Calculated properties

formula	space group	theory	DOS within ~0.2 eV of E_F [states/eV per atom]	Fermi velocity averaged over the Fermi surface [10⁵ m/s]	arithmetic mean of the Voigt and Reuss shear moduli [GPa]	Young's modulus E in the Hill approximation [GPa]	C11 [GPa]	C12 [GPa]
HfCdGa2	P4/mmm	DFT-PBEsol	0.324	7.667	52.46	135.6	166.4	84.28